According to HISS, an orthorhombic NaBi₃O₄Br₂(110) slab (space group Amm2) (7.8 Å slab) has a theoretical smallest direct gap of 3.810 eV. At the GW (G0W0 from r²SCAN) level, a beta-sodium tetrahydridoborate(110) slab (space group P4₂/nmc) (9.0 Å slab) (remark: doubtful) shows a theoretical smallest direct gap of 9.681 eV. At the PBE0@PBE level, monoclinic Ge₆TeSe₅ (space group Cm) shows a theoretical smallest direct gap of 1.428 eV. At the hybrid DFT (HSE06) level, monoclinic TlHfSe₂Cl (space group P2₁/m) shows a theoretical smallest direct gap of 1.796 eV.